{"compound": "Tl2GeO3", "space_group": "Cmc21", "method": "DFT-HSE06", "calculated minimum direct band gap [eV]": 2.44, "calculated Eg (with SOC) [eV]": 2.18, "mass density [g/cm³]": 7.15, "E_hull (compound itself excluded from the hull) [meV/atom]": 54}
{"compound": "yttrium monoaluminate", "space_group": "Pnma", "method": "r²SCAN+U, at the ground state's structure", "estimated depth of the Ce³⁺ 5d level below the conduction band edge [eV]": 0.66}
{"compound": "stannous phosphite", "space_group": "Cc", "method": "r²SCAN+rVV10", "EST (hole) [eV]": 0.52, "hole polaron level above the VBM [eV]": 1.87}
{"compound": "Li2Ba2Mg2Al2GeSiN8", "space_group": "C2", "method": "DFT-r2SCAN", "optical dielectric constant calculated with r2SCAN": 4.89}
{"compound": "La3Cu5", "space_group": "R-3m", "method": "DFT-r2SCAN", "bulk modulus B0 [GPa]": 53}
{"compound": "B13C3N12", "space_group": "P-3m1", "method": "DFT-r2SCAN", "bulk modulus B0 [GPa]": 128}
{"compound": "K2CuV2O6(O2)", "space_group": "P21", "method": "r²SCAN+U", "remark": "the magnetic order is undecided", "total magnetic moment per atom [μ_B/atom]": 0.1}
{"compound": "VBO4", "space_group": "I-4", "method": "DFT-r2SCAN", "EST (hole) [eV]": 0.55, "hole polaron level above the VBM [eV]": 1.59}
{"compound": "Na2VSi2O7", "space_group": "C2/c", "system": "element: Li", "method": "r²SCAN+U", "average binding energy per Li atom in the voids [eV]": 2.13, "average open-circuit voltage (OCV) for Li insertion [V]": 2.13, "relative volume change on filling with lithium [%]": 4.7, "lithium atoms accommodated per host formula unit": 1, "E_hull of the Li-filled phase (that phase excluded from the hull) [meV/atom]": 58}
{"compound": "LiAlSi2As4", "space_group": "Pmn21", "method": "DFT-HSE06", "calculated E_gap [eV]": 1.1}
{"compound": "Rh2Pd2HgGa3", "space_group": "P4/mmm", "method": "DFT-r2SCAN", "bulk modulus B0 [GPa]": 161}
{"compound": "PbTa7O19", "space_group": "P-6c2", "method": "DFT-r2SCAN", "enthalpy of formation [eV per atom]": -2.9}
{"compound": "erbium vanadate", "space_group": "I41/a", "method": "DFT-r2SCAN", "enthalpy of formation [eV per atom]": -3.3}
{"compound": "Ti2MnCu2Hg2", "space_group": "I4/mmm", "method": "DFT-r2SCAN", "total magnetic moment per atom [μ_B/atom]": 0.0}
{"compound": "Ta3Au4", "space_group": "I4/mmm", "method": "DFT-PBEsol", "enthalpy of formation [eV per atom]": -0.1}
{"compound": "LaRu2ZnP(103) surface", "space_group": "P4/nmm", "method": "DFT-r2SCAN", "electron work function [eV]": 3.6}
{"compound": "Cu6Ge(0001) surface", "space_group": "R-3", "method": "the study of adsorption in HSE06+D4 (starting from r²SCAN's structures)", "adsorption energy of hydrogen from HSE06 with the D4 dispersion correction [eV]": -0.52, "adsorption energy of sulfur from HSE06 with the D4 dispersion correction [eV]": -1.43, "difference in adsorption energies ΔE_ads(H) − ΔE_ads(S) from D4-corrected HSE06 [eV]": 0.91}
{"compound": "Ca2Ir5Ga2", "space_group": "R-3m", "system": "(10-17) surface", "method": "DFT-r2SCAN", "surface energy per unit area [J/m^2]": 1.7}
{"compound": "Cs2ZnTiTe4", "space_group": "Fddd", "method": "DFT-r2SCAN", "mass density [g/cm³]": 4.46, "E_hull (compound itself excluded from the hull) [meV/atom]": -27, "atomization energy per atom [eV per atom]": 3.11}
{"compound": "Bi2O3", "space_group": "P4/nmm", "method": "r²SCAN+D4", "calculated E_gap [eV]": 0.3, "lab value": "Bi2O3 (α, monoclinic, P21/c): band gap = 2.8 eV"}
{"compound": "Bi5Ru2O12(10-1) surface", "space_group": "C2/m", "method": "DFT-r2SCAN", "ionization potential (IP) [eV]": 4.4}
{"compound": "CaAu2HfO4(11-1) surface", "space_group": "P2/m", "method": "DFT-r2SCAN", "surface energy per unit area [J/m^2]": 0.7}
{"compound": "NbCoAl", "space_group": "Cmcm", "method": "DFT-PBEsol", "total magnetic moment per atom [μ_B/atom]": 0.0}
{"compound": "Cs2CuTaSe4", "space_group": "Fddd", "method": "r²SCAN+rVV10", "bulk modulus B0 [GPa]": 20}